Q: What does LAK with a full core hole on r²SCAN geometries give for an O atom (neighbours Ga at 1.83 Å (which has 4 O), Ga at 1.94 Å (5 O), Ga at 2.00 Å (5 O)) in amorphous Ga-Zn oxide (Ga:Zn = 1:1) (defect-free, quenched sample 1, 1 eV broadening, energy scale calibrated to ZnO's measured peak) (remark: not checked against measurements; a learned potential made the glass)?
A: The absolute height of the 1st of 3 peaks in the oxygen K-edge absorption spectrum is 1.47 Mb, the X-ray absorption cross-section σ at the 2nd of 3 O K-edge peaks is 0.76 Mb and the absolute height of the 3rd of 3 oxygen K-edge absorption peaks is 0.49 Mb.

Task: estimate the rev-vdW-DF2 result for the dissociation of adsorbed BH₃ into adsorbed BH₂ and H on B-precovered Ir(211) (3.7 B atoms per nm²) (1.09 nm² cell) (remark: this method missed its lab check on clean surfaces' barriers; a bond is so stretched that an adsorbate may be little more than its pieces; an adsorbed state may be short-lived; no saddle was found on the path; the top lies below the separated reactants or products).
Answer: ΔE_max of the proposed path vs. adsorbed reactant 0.10 eV

Task: estimate the r²SCAN+rVV10 result for the etch step SF6(g) → 4 F (each on 1 Si) + SF2 (on 1 C) (SF6 breaking its S-F bond) on bare 4H-SiC(11-20) (1.07 nm² cell) (remark: not checked against measurements; a spin crossing wasn't calculated).
Answer: reaction barrier with respect to the adsorbed reactant 0.20 eV, transition-state energy relative to the separated reactants -0.10 eV and maximum energy climb along the reaction path, from any state to a later one 0.20 eV

Task: estimate the r²SCAN-D4/SMD//B3LYP-D4 with 12 explicit outer waters result for the solution-phase equilibrium C₇H₄O₃²⁻ + [Co(H₂O)₆]²⁺ ⇌ [Co(C₇H₄O₃)(H₂O)₄]⁰ + 2 H₂O (solvent: water) (ligand, in any protonation state: salicylate) (remark: the same calculation in ωB97M-V/SMD missed its lab check; the method's mean absolute error on like measurements is 2.9 log units).
Answer: binding constant expressed as log10 K at 25 °C 11.4

Task: estimate the rev-vdW-DF2 result for N transfer from adsorbed HfNF₂ to the Hf/N-terminated HfN(100) surface to give HfF₂* and N* (remark: the saddle has no imaginary mode on a rigid slab; a much lower path may exist).
Answer: Hf-N separation at the saddle point for the dissociating bond 2.96 Å, net Bader charge on the adsorbate in the activated complex -1.39 e and zero-point energy contribution to the forward activation barrier -0.03 eV

Task: estimate the DD-r²SCAN + one-dimensional multiphonon theory with HSE06 coupling result for substitutional Ge next to a N interstitial defect in elemental silicon (Si) (net spin 0 μB at charge +1 and 1 μB at charge 0) (remark: depends on where the coupling is taken; such values missed their lab check badly, and real capture can be far faster).
Answer: hole-capture cross section of the 0 charge state at room temperature, direct multiphonon process 3.8e-18 cm²

Q: What does CCSD(T) with measured sublimation enthalpies and rev-vdW-DF2's formation energy of the solid give for the reaction Ti(N(CH3)2)3Cp(g) + 2 SiH3N(CH3)2(g) → TiSi2(s) + CpH(g) + 3 HN(CH3)2(g) + 2 CH3NCH2(g) + 2 H2(g)?
A: The reaction enthalpy ΔH at T = 298 K is 2.99 eV.

Task: estimate the HSE06//r²SCAN+rVV10 result for Ge(111) terminated with 1 ML H (one per top Ge atom) and carrying an extra 9.6 H/nm² (1.25 nm² cell) (remark: a rebuilt layer, which a real surface needn't reach; r2SCAN+rVV10 missed its lab check on level shifts).
Answer: vacuum level shift relative to the unmodified surface, referenced to the electrostatic potential deep in the slab 0.04 eV

Q: What does RPBE on r²SCAN geometries give for a La substitutional on Al in hexagonal Al1 N1 Ti2 (P6₃/mmc) (remark: not checked against measurements)?
A: The solution energy of La relative to bulk La and bulk Al is 2.89 eV.

Task: estimate the transition-state theory on r²SCAN+rVV10 with PBEsol's prefactor result for a single Zr adatom at a square-microfacet (A-type) step on the Ru(0001) surface (remark: this method missed its lab check on barriers; the slab's magnetism may be an artefact).
Answer: terrace hopping rate per path at 25 °C 8e+06 s⁻¹, terrace hopping rate per path at 100 °C 1e+08 s⁻¹, terrace hopping rate per path at 250 °C 1.8e+09 s⁻¹ and terrace hopping rate per path at 400 °C 8.9e+09 s⁻¹

Task: estimate the r²SCAN+rVV10 on r²SCAN geometries result for one extra Sn atom in porous carbon-doped silicon oxide (SiCOH) with two methyl groups for each three Si (charge +2, Fermi level at mid-gap, mean over cells' lowest sites) (remark: not checked against measurements; the glass is a bond-switching model).
Answer: formation energy in the Sn-rich limit (bulk Sn reference) 3.83 eV and E_sol vs. isolated Sn atom 0.44 eV

Q: What does r²SCAN ΔSCF on r²SCAN+rVV10 geometries give for a C atom (bonded to 3 H and N; C-N 1.47 Å; one of 4 alike) of intact adsorbed Sn(NMe2)4 on uncovered (111) face of aluminum (coverage 0.91 per nm²) (remark: its lab check passed, but had no case like this; partly dissociated, with a bond stretched by over 18%; at best metastable, as a reacted form is lower)?
A: The E_B(C 1s) (E_F = 0, calibrated to one experimental line) is 285.38 eV.